Calculated properties

Q: What does hybrid DFT (HSE06) give for Lu3O4Br in P4/mmm, tetragonal?
A: The calculated direct band gap is 2.982 eV.